First-principles data

formula & symmetry & case & method & remark & result \\
\hline
SiH3(NMe2) adsorbed on amorphous HfO2 with 6.7 F per nm² & - & coverage 0.84 per nm², intact & ωB97M-V//r2SCAN+rVV10 & not checked against measurements; one small patch, and a learned potential made the glass; the surface is metastable, as it has a lower form & adsorbate binding energy Eb (more negative = stronger binding) -1.45 eV \\
N vacancy near the interface of a Si3N4 layer on the polar faces of GaN & - & 1.5 Å inside the a-Si3N4 layer, measured from interface 1 with the Ga-face (0001) of GaN, site bonded to 1 Ga atoms and 2 Si atoms & HSE06 & one site in one model; a metastable level; the defect moves or rebonds away from this site; this method missed its lab check & 0/-1 trap level above the valence band edge of amorphous Si3N4 1.55 eV; (0/-1) charge transition level below the CBM of amorphous Si3N4 2.90 eV \\
alpha-quartz SiO2 & - & P(Si)–N(O) pair, charge -1, spin 1/2, about C1 symmetry, nucleus: Si with 4 O at 1.61 to 1.62 Å, 3.03 Å from the atom with the most spin & PBEsol on HSE06 geometries & this charge is never the stable one & integrated spin magnetization in the atom's Voronoi volume 0.007 electrons \\
clean Rh(111) & - & C atom (bonded to 3 H and Al) of intact adsorbed AlMe2(OiPr), adsorbed at a surface density of 1.01 × 10¹⁴ per cm² & r2SCAN ΔSCF on r2SCAN+rVV10 geometries & not checked against measurements; partly dissociated, with a bond stretched by over 18%; at best metastable, as a reacted form is lower & C 1s binding energy shift relative to C bonded to 3 H and Al in gas-phase dimethylaluminum isopropoxide, after adding the work function of the adsorbate-free surface -1.21 eV; initial-state part of the C 1s shift (relative to C bonded to 3 H and Al in gaseous AlMe2(OiPr), after adding the adsorbate-free surface's work function) 0.73 eV; final-state (screening) part of the C 1s shift (relative to C bonded to 3 H and Al in gaseous AlMe2(OiPr), after adding the adsorbate-free surface's work function) -1.94 eV \\
bare TiN(100) versus amorphous SiO2 with 4.1 OH per nm² & - & initial uptake of (2,4-dimethylpentadienyl)(ethylcyclopentadienyl)ruthenium after the inhibitor ethanol (100 Pa; a full layer wherever it stays), precursor at 10 Pa & transition-state theory on rev-vdW-DF2//r2SCAN+rVV10 (no better than guessing on published processes) & this method missed its lab check on sticking probabilities; first steps on ideal surfaces, not a film's selectivity; one patch of a glass that a learned potential made; the limits are for a further step that takes 1 s or no time; the slab has a lower form; this approach missed its lab check on selectivity; uptake on SiO2 is rough; uptake on TiN(100) is rough & lower limit of log10 of the uptake rate on TiN(100) over that on SiO2 at 150 °C -79.3; upper estimate of the log10 relative uptake rate, TiN (100) versus SiO2, at 150 °C -69.8 \\
free pair of neutral carbon and hafnium atoms & - & lowest-energy state found, with respect to the isolated atoms & scalar-relativistic LDA & not checked against measurements & interatomic potential at 0.2 Å 6927.1 eV; interatomic potential at 0.25 Å 4202.1 eV; interatomic potential at 0.3 Å 2731.4 eV; interatomic potential at 0.35 Å 1842.2 eV; interatomic potential at 0.4 Å 1272.3 eV; interatomic potential at 0.45 Å 900.1 eV \\
reaction Pt(CH3)3(Cp)* → Pt(CH3)3* + (Cp)* on Si-terminated PtSi(011) (axes b < a < c) & - & - & r2SCAN+rVV10//rev-vdW-DF2 & the same calculation in rev-vdW-DF2 missed its lab check; the path may rise further; only an estimate, as no saddle converged & barrier height from the adsorbed reactant to the transition state 0.73 eV; transition-state level on the energy profile, with the gas-phase reactant as zero -0.33 eV \\
Si & Fd-3m & interstitial Al at the Lomer edge dislocation, Burgers vector 1/2⟨110⟩, line along ⟨110⟩, glide plane (001), core structure: 5/7 ring, one defect per 15.4 Å of line & dielectric-dependent r2SCAN hybrid on r2SCAN geometries & the same calculation in r2SCAN missed its lab check; the crystal between the cell's cores is strongly sheared & defect–dislocation binding energy at midgap EF, q = -1 at the core and q = +1 in the bulk, positive for attraction 1.54 eV \\
gaseous Zn(NH2)2 & - & name: diamidozinc & B2GP-PLYP-D3(BJ)//ωB97X-D3(BJ) & not checked against measurements & vertical IP 9.25 eV; AIE 8.66 eV \\
4H-SiC & P63mc & S on Si's site, on the quasi-cubic site of Si, net spin 0 μB at charge 0 and 1 μB at charge -1, in a metastable form at charge 0 & DD-r2SCAN & - & (-/0) charge transition level above the VBM 2.96 eV; (-/0) charge transition level below the CBM 0.54 eV \\
Ga(OH)2(H2O)–PH2 + H3O⁺(aq) (Ga–P acid hydrolysis, GaP cluster model) & - & hydrolytic pathway, 1 M etchant, 2 added explicit waters & ωB97M-V/SMD//B3LYP-D4 & this method missed its lab check; a structure keeps a stray imaginary mode; includes the metal's uptake of water; the metal may hold too few waters & electronic energy of the intermediate relative to the separated reactants (with the bond whole and no new group other than water on the metal) -55.2 kJ/mol \\
reactant complex (RC) of the protolysis MoOCl4(g) + CH3OH(g) → MoO(CH3O)Cl3(g) + HCl(g) & - & multiplicity: singlet & r2SCAN-D4//ωB97X-D3(BJ) & not checked against measurements & ΔH_298 with respect to the isolated reactants -62.7 kJ/mol \\
amorphous Al2O3 surface bearing 7.2 OH groups per nm² & - & reaction WF6 → WF5* + F* at a full inhibitor layer of bis(dimethylamino)dimethylsilane (bound by SiMe2(NMe2)2 + H* → SiC4H12N* + C2H7N; 1.8 per nm²), less one molecule per cell,, slab cell with a surface area of 1.11 nm² & rev-vdW-DF2//r2SCAN+rVV10 & not checked against measurements; one patch of a glass that a learned potential made; other bonds change too; the slab has a lower form; the top may be a constrained point on the way into the layer & transition-state energy relative to the separated reactants -0.12 eV; ΔETS = ETS(with inhibitor) − ETS(without inhibitor), best site on each surface 0.98 eV \\
gaseous In(OiPr)⁻ & - & doublet, anion of: isopropoxoindium & ωB97X-D3(BJ) & - & In-O internuclear distance 2.110 angstrom \\
H at an interstitial site in amorphous In-Ga-Zn oxide (In:Ga:Zn = 3:2:1 at. ratio) & - & - & HSE06 & a learned potential made the glass; not checked against measurements; the RPA puts such levels lower in energy; some of its traps are shallow in r2SCAN, and may ionise in a larger cell & sample-to-sample standard deviation of the ε(+1/-1) charge transition level, each charge state at its most stable site 0.17 eV \\
gaseous Zr(NMe2)3 & - & name: tris(dimethylamido)zirconium & PBE0-D3(BJ)//ωB97X-D3(BJ) & not checked against measurements & vertical IP 5.24 eV; AIE 5.14 eV \\
gaseous AlHF2 & - & - & HSE06-D3(BJ)//r2SCAN+rVV10 & only r2SCAN+rVV10 has a lab check's verdict & ΔE_dimerization per dimer (negative if bound) -1.97 eV \\
antipolar orthorhombic (Pbca) Hf0.5Zr0.5O2 with La on 12.5% of the cation sites and compensating vacancies on 3.12% of the O sites & - & stress-free, one quasi-random Hf14Zr14La4O62 cell & r2SCAN+rVV10 & - & average Bader charge of La 2.15 e; average Bader charge of Hf 2.72 e; average Bader charge of Zr 2.67 e; average Bader charge of O -1.36 e \\
bond scission of adsorbed CH3C that gives CH2C* and H* on molybdenum (321) & - & - & optB88-vdW//rev-vdW-DF2 & the same calculation in rev-vdW-DF2 missed its lab check & barrier height from the adsorbed reactant to the transition state 0.30 eV \\
Ir(acac)(CO)2/purge/O2/purge/CH3OH/purge sequence for thermal ALD of Ir on Ir(111) & - & doses: 10 Pa for 2 s then 100 Pa for 10 s then 100 Pa for 10 s, with 5 s purges, acac: acetylacetonate & a mean-field microkinetic model on rev-vdW-DF2 (worse than guessing on published processes) & this model missed its lab check; the model has no sink for the precursor's carbon, so any that stays limits growth; unlimited, CVD-like growth from an endless supply of gas, with solid C favoured; the outcome rests on a by-product's vapour pressure, which is very unsure & net growth per cycle (GPC) of Ir at 400 °C 2.4 atoms/nm² \\
gas-phase reaction SbH3 → SbH + H2 & - & - & ωB97M(2)//PBE0-D3(BJ) & not checked against measurements & ΔH_rxn at 298 K 106.6 kJ/mol \\
dissociation step Al(C2H5)3(a) → Al(C2H5)2(a) + C2H5(a) on the Al-terminated RuAl(100) slab with extra Al preadsorbed at an areal density of 14.9 nm⁻² & - & lateral cell area: 1.07 nm² & r2SCAN+rVV10//rev-vdW-DF2 & the same calculation in rev-vdW-DF2 missed its lab check on clean surfaces' barriers; an adsorbed state may be short-lived; the layer is metastable; no saddle, as the path falls straight to the products & E_max(proposed path) − E(adsorbed reactant) 0.03 eV \\
neopentane adsorbed on bare Cu(111) & - & coverage 1.14 per nm², intact & r2SCAN+rVV10 & - & net Bader charge of the adsorbate -0.02 e; Φ(with adsorbate) − Φ(without adsorbate) -0.52 eV \\
Ta4N5 & I4/m & at the r2SCAN equilibrium geometry & HSE06 & - & Sharvin conductance per unit area through the (001) plane 0.736 ×10¹⁵ S/m²; Sharvin conductance per unit area through the (100) plane 0.222 ×10¹⁵ S/m²; Sharvin conductance per unit area through the (110) plane 0.230 ×10¹⁵ S/m²; Sharvin conductance per unit area through the (101) plane 0.665 ×10¹⁵ S/m²; Sharvin conductance per unit area through the (111) plane 0.612 ×10¹⁵ S/m² \\
free-standing 1T-PtSe2 monolayer with H at the Se site & - & - & r2SCAN+rVV10 & depends on the cell's size; a lower bound, as the guest's own compounds aren't counted; not checked against measurements & formation energy in charge state 0, Pt-rich conditions, with H in equilibrium with H2 gas 1.41 eV; formation energy in charge state 0, Se-rich conditions, with H in equilibrium with H2 gas 1.94 eV \\
reaction Rh(Me-amd)* → Rh(CH3NC(CH3)NCH2)* + H* on Al/Rh-terminated RhAl(110) & - & Me-amd: N,N'-dimethylacetamidinate & harmonic transition-state theory on rev-vdW-DF2 & this method missed its lab check on barriers; the barrier may be too low, as DFT didn't follow the whole path & base-10 logarithm of the forward reaction rate constant in s⁻¹ at 200 °C 8.2; base-10 logarithm of the forward reaction rate constant in s⁻¹ at 300 °C 9.2; base-10 logarithm of the forward reaction rate constant in s⁻¹ at 400 °C 9.9; common logarithm of the rate constant of the back reaction in s⁻¹ per site, at 300 °C and unit coverages 6.0 \\
In-Ga-Zn oxide (amorphous, 4:2:3 metal atomic ratio) & - & O atom (bonded to 2 In and 2 Zn; 3.29 Å from the defect) at interstitial H (charge +1; as a hydroxyl; nearest metals Zn at 2.4 Å, In at 2.4 Å, In at 2.7 Å, In at 2.8 Å and In at 3.0 Å) & HSE06 on r2SCAN geometries & such values missed their lab check; a learned potential made the glass & ¹⁷O quadrupole coupling constant (C_Q) -1.96 MHz \\
Ca:Hf0.5Zr0.5O2 in the antipolar Pbca phase, 3.12 cation% Ca, with compensating V_O on 1.56% of O sites & - & fully relaxed, single Zr16Hf15CaO63 SQS & PBEsol & not checked against measurements & energy relative to the polar o-phase (Pca2_1) -11.9 meV per formula unit \\
bare A face of GaAs(111) reconstructed with 2×2 periodicity & - & reaction In(CH3)3(g) → In(CH3)2* + CH3* (dissociative adsorption; In(CH3)2 goes to the As atom and CH3 to the Ga atom) at two bonded surface atoms (bare Ga and bare As), lateral cell area of 1.66 nm² & ωB97M-V//r2SCAN+rVV10 & not checked against measurements & energy of adsorption before reaction, with negative values for bound states -0.85 eV; reaction energy relative to the separated reactants -1.63 eV \\
an isolated pair of neutral Sc and Nb atoms & - & lowest electronic state found, classical scattering by the repulsive part of the potential, Sc striking Nb at rest, by laboratory energy & scalar-relativistic r2SCAN & not checked against measurements & nuclear stopping cross-section εn at an incident energy of 148 eV 254 eV Å²; nuclear stopping cross-section εn at an incident energy of 445 eV 476 eV Å²; nuclear stopping cross-section εn at an incident energy of 1484 eV 853 eV Å²; nuclear stopping cross-section εn at an incident energy of 4452 eV 1260 eV Å² \\
defect complex of an oxygen vacancy and an added chlorine atom near the a-SiO2/a-InGaZnO4 heterointerface & - & 1.3 Å into the a-InGaZnO4 from interface 1 & r2SCAN & one site in one model; not checked against measurements & E_bind of Cl (isolated-atom reference, positive = stable against loss of the atom), same charge +1 with and without the atom 4.13 eV \\
Ru_i in amorphous Mo2C & - & starting positions at the largest voids, after relaxation, mean over sites & r2SCAN & a learned potential made the glass & electrons lost by Ru at the lowest-barrier hop's transition state (Bader analysis) -0.44 e; volume of the Bader basin of Ru at the easiest hop's saddle 16.3 Å³; magnetic moment of Ru at the saddle point of the lowest-barrier hop 0.0 μB; minimum Ru–neighbour separation at the saddle point of the most facile hop 2.19 angstrom \\